A Zn atom (bonded to 4 O at 1.95 to 2.06 Å) (the higher in coupling of 2 such) in amorphous In-Ga-Zn-O (In:Ga:Zn = 2:1:3) (pristine, quenched model 1) was studied in r2SCAN with semicore states (remark: such values missed their lab check; a learned potential made the glass), where its zinc-67 quadrupolar coupling C_Q equals 28.6 MHz. octafluorocyclobutane adsorbed on amorphous HfO2 with 6.7 OH per nm² (coverage 0.84 per nm², intact) was studied in r2SCAN+rVV10 (remark: not checked against measurements; one small patch, and a learned potential made the glass), where its E_ads (negative for stable adsorption) equals -0.67 eV. the gas-phase dissociation SiEt2Cl2 → SiEt2Cl + Cl was studied in B2GP-PLYP-D3(BJ)//ωB97X-D3(BJ) (remark: not checked against measurements), where its bond cleavage energy at 0 K equals 4.90 eV. the Ni(PF3)4 adsorbate on the Ni/Si-terminated NiSi(111) slab with a pre-existing Si adlayer of 2.6 atoms nm⁻² (in-plane cell area 1.54 nm²) was studied in rev-vdW-DF2 (remark: this method missed its lab check on clean surfaces), where its adsorption energy (negative values indicate binding) equals -0.54 eV and its coverage-induced change in adsorption energy from the clean surface (positive if weaker) equals 0.00 eV. planar-constrained hexagonal h-Al0.75Sc0.25N with 8.33% of the cations replaced by B (epitaxially strained to the (0001) plane of the wurtzite phase at +2% biaxial strain, single Al32Sc12B4N48 SQS) was studied in r2SCAN+rVV10 (remark: the same calculation in HSE06 missed its lab check), where its calculated band gap (counting any defect levels) equals 2.01 eV. The metal atom (of those within 4 Å) whose 1s level changes most at interstitial H (charge +1) in amorphous In-Zn oxide (In:Zn = 2:1) was studied in r²SCAN (remark: such values missed their lab check, which had only other elements; a learned potential made the glass; some sites include a lasting rearrangement of the glass), where its average absolute ¹¹⁵In quadrupole coupling constant C_Q over 4 sites occupied by In equals 287 MHz, its ¹¹⁵In nuclear quadrupole coupling constant C_Q (absolute value, minimum over 4 indium sites) equals 211 MHz, its magnitude of the ¹¹⁵In NQCC C_Q, highest of 4 In-occupied sites equals 335 MHz and its standard deviation (1σ) of the magnitude of the ¹¹⁵In quadrupolar coupling constant C_Q over 4 In sites equals 54 MHz. The reaction O-H* + SiH2Cl2 → O-SiH2Cl* + HCl on amorphous Al2O3 with 7.2×10¹⁴ OH/cm² (1.11 nm² slab cell, gas phase at 10 Pa) was studied in transition-state theory on optB88-vdW//r2SCAN+rVV10 (remark: not checked against measurements; one patch of a glass that a learned potential made; other bonds change too; the slab has a lower form), where its Arrhenius activation energy of the gaseous product's desorption step, 250 °C equals 0.42 eV and its log10 k in s⁻¹ for the product desorption step at 250 °C equals 11.1. Within HSE, a near-interface O vacancy in HfO2/SiO2/strained Si0.5Ge0.5(001) (in-plane lattice constant of Si) (0.1 Å into the amorphous SiO2 from interface 1, the upper (001) face of Si0.5Ge0.5 against SiO2, at a site bonded to 2 Si) (remark: one site in one model; one charge is only metastable; this method missed its lab check; includes rebonding) is found to have an ε_vert(-1→0) − E_VBM(Si0.5Ge0.5) of -0.03 eV, a reorganization energy in the final charge state, q = -1 → 0 of 2.78 eV and an offset ΔQ of the potential energy minima in the configuration coordinate diagram, 0/-1 of 11.8 amu^½ Å. the gas-phase reaction MoO2(Me-amd)2 → MoO(Me-amd)2 + O (Me-amd: N,N'-dimethylacetamidinato) was studied in ωB97M(2)//PBE0-D3(BJ) (remark: not checked against measurements), where its enthalpy of bond dissociation at 298 K equals 505.7 kJ mol⁻¹. V_O near the interface of m-HfO2 (001) over amorphous SiO2 (0.7 Å into the monoclinic HfO2 from interface 1, total charge +2, reaction: H in the O vacancy + H on a nearby anion → the vacancy + H2) was studied in r2SCAN + transition-state theory with a kT/h prefactor (remark: one path at one site in one model; not checked against measurements), where its log10(k_f/s⁻¹) with zero-point energy correction at 125 °C equals 2.9, its log10(k_f/s⁻¹) with zero-point energy correction at 400 °C equals 7.2, its log10(k_rev/s⁻¹) with zero-point energy correction at 125 °C equals 9.0 and its log10(k_rev/s⁻¹) with zero-point energy correction at 400 °C equals 10.9. An O atom (bonded to 1 In and 3 Zn; 2.86 Å from the defect) at an O vacancy (charge 0; the missing O was bonded to 4 Zn; nearest metals Zn at 1.5 Å, Zn at 1.8 Å, Zn at 2.0 Å, Zn at 2.4 Å and Zn at 3.2 Å) in amorphous InZnO_x (In/Zn = 1/5) was studied in r²SCAN (remark: such values missed their lab check; a learned potential made the glass), where its nuclear quadrupole coupling constant C_Q of ¹⁷O equals -1.57 MHz and its quadrupolar asymmetry equals 0.58. oxygen vacancy with incorporated hydrogen near the interface between amorphous HfO2 and the amorphous InGaZnO4 beneath it (5.7 Å deep in a-HfO2, measured from interface 1) was studied in HSE (remark: one site in one model; shallow levels aren't counted; the passivant doesn't stay bonded at the defect; includes a wider rearrangement of the stack), where its charge state stable throughout the band gap of amorphous InGaZnO4 equals 3 e. Within PBE0-D3(BJ)//ωB97X-D3(BJ), the reactant complex of the gas-phase reaction Al(CH3CH(CH3)O)(CH3)2 + Si(OH)2(OSiH3)2 → Al(OSi(OH)(OSiH3)2)(CH3CH(CH3)O)(CH3) + CH4 (singlet; second reactant: a molecular model of a geminal silanol; surface modeled: silica) (remark: not checked against measurements) is found to have an enthalpy at 298 K with respect to the infinitely separated reactants of -104.1 kJ mol⁻¹. Within r2SCAN+rVV10//rev-vdW-DF2, HCOO adsorbed on Ru(0001) (in-plane cell area 1.02 nm²) is found to have a mean formation energy per adsorbate at 1.0 per nm², referenced to H2O(g), CH4(g) and H2(g) of 0.73 eV, a mean formation energy per adsorbate at 4.9 per nm², referenced to H2O(g), CH4(g) and H2(g) of 0.57 eV, a mean formation energy per adsorbate at 5.9 per nm², referenced to H2O(g), CH4(g) and H2(g) of 0.55 eV, a mean formation energy per adsorbate at 6.9 per nm², referenced to H2O(g), CH4(g) and H2(g) of 0.54 eV, a mean formation energy per adsorbate at 7.9 per nm², referenced to H2O(g), CH4(g) and H2(g) of 0.53 eV and a mean formation energy per adsorbate at 8.8 per nm², referenced to H2O(g), CH4(g) and H2(g) of 0.94 eV. Within transition-state theory on rev-vdW-DF2//r2SCAN+rVV10, the reaction O-H* + Ti(NMe2)4 → O-Ti(NMe2)3* + HNMe2 (Ti(NMe2)4 = tetrakis(dimethylamido)titanium) at a full inhibitor layer of bis(dimethylamino)dimethylsilane (bound by SiMe2(NMe2)2 + H* → SiC4H12N* + C2H7N; 2.0 per nm²), less one molecule per cell, on amorphous TiO2 with 4.1×10¹⁴ OH/cm² (1.46 nm² slab cell, gas phase at 10 Pa) (remark: not checked against measurements; an unconfirmed saddle; one patch of a glass that a learned potential made; with estimated vibrations) is found to have a k_B T² d ln k/dT for the reaction from the adsorbed state at 250 °C of 0.69 eV, a log10(k/s⁻¹) from the adsorbed state at 250 °C of 6.5, a log10 k_r (reverse reaction, k_r in s⁻¹) at 250 °C of 3.2 and a log10 of the reactive sticking probability at 250 °C of -7.9. Within r2SCAN+rVV10, ZrO2:Ba (Pca2₁, 3.12% cation-site substitution, 1.56% of O sites vacant for charge balance) (biaxially strained (+2%) (001) film, single Zr31BaO63 SQS, coherent polarization reversal, O-crossing path through Pbcm (cation planes traversed)) (remark: this method missed its lab check; real films switch at far lower fields) is found to have an E_c,int from the path's maximum slope, forward direction of 13.9 MV/cm and an E_c,int from the path's maximum slope, backward direction of 13.9 MV/cm. Within HSE, a lithium-on-zinc substitution neighboring a nitrogen-on-oxygen substitution (LiZn–NO) in IGZO [P2/m, monoclinic] (row-wise ordering of Ga and Zn, pseudo-C1 defect with charge q = +1 and electron spin S = 1/2, O lattice site with a coordination shell of 2 Ga and 2 Zn at ⟨d⟩ = 2.03 Å) (remark: this charge is never the stable one) is found to have an integrated spin density summed over all Ga sites of 0.01 electrons, an integrated spin density summed over all In sites of 0.00 electrons, an integrated spin density summed over all Li sites of 0.00 electrons, an integrated spin density summed over all N sites of 0.52 electrons, an integrated spin density summed over all O sites of 0.43 electrons and an integrated spin density summed over all Zn sites of 0.04 electrons. Within B3LYP-D4/C-PCM, the reaction in water in which peracetic acid oxidizes the Si–Si bond of SiH2F–SiH3 (a molecular model of silicon) (multistep oxidation in 1 M etchant with 3 extra explicit solvent waters) (remark: this method missed its lab check) is found to have a Gibbs energy change at 25 °C on going from the structure at the foot of the ωB97M-V barrier to the one at its top of 58.3 kJ mol⁻¹. Within PBE0-D3(BJ)//ωB97X-D3(BJ), gaseous ZrCpF (name: (cyclopentadienyl)fluorozirconium) (remark: not checked against measurements; a ground state's spin is unsure) is found to have an adiabatic electron affinity (EA_a) of 0.63 eV and a vertical photodetachment energy of the anion of 0.67 eV. Within GGA-PBEsol, nitrogen at an interstitial site (N(i)) in titanium trialuminide [I4/mmm, tetragonal] (D0_22 structure) (remark: not checked against measurements) is found to have a formation energy relative to the most stable N site in the extreme Al-rich limit, where a native defect has zero formation energy of 0.00 eV, a formation energy relative to the most stable N site in the extreme Ti-rich limit, where a native defect has zero formation energy of 0.00 eV and a ΔE_f relative to the most stable N site (midpoint chemical potentials) of 0.00 eV. Within r2SCAN+rVV10, the etch step *Ga + *NH2 + HF(g) → *Ga-F + NH3(g) (HF turning NH2 into NH3; once the site has reacted with 1 HF) on GaN(10-10), with one OH on each top Ga and one H on each top N (0.99 nm² cell) is found to have a highest occupied level of the slab relative to the vacuum level before reaction of -6.82 eV, an E_LUMO (slab, before reaction, vs. vacuum) of -3.93 eV, a position of the slab's highest occupied electronic level after the step and loss of any gaseous product (vacuum level set to zero) of -6.89 eV and an E_LUMO of the reacted slab (E_vac = 0, any gas product removed) of -4.01 eV. the reaction producing YF2Cl(H2O) plus Y(OH)3(H2O) from Y(OH)2(OYF2(H2O))(H2O) and HCl in aqueous medium (1 M undissociated species in pure water, implicit solvent only) was studied in r2SCAN-D4/SMD//B3LYP-D4 (remark: checked against only a few measurements), where its ΔG_rxn at 25 °C equals -33.2 kJ mol⁻¹. Within r²SCAN, S at the coincidence interface of Cu(111) with Ta-terminated trigonal Ta2N(0001) (substituting for Cu 3.2 Å from the interface plane, one solute atom per 0.72 nm², matched at 13:9 surface cells, rotated by 13.9°, Ta2N strained by -1.2% and -1.2%) (remark: not checked against measurements; an idealized interface, with no sites tried inside the Ta2N) is found to have an energy of the segregated solute minus that of the solute on a substitutional site in bulk Cu of -0.23 eV. Within r²SCAN, non-polar orthorhombic (Pbcn) HfO2 with Al on 12.5% of the cation sites and Nb on 12.5% of the cation sites (stress-free, one quasi-random Hf24Al4Nb4O64 cell) (remark: not checked against measurements) is found to have a shortest pseudocubic lattice parameter of 4.836 Å, an intermediate pseudocubic lattice constant of 5.135 Å and a max(a_pc, b_pc, c_pc) of 5.677 Å.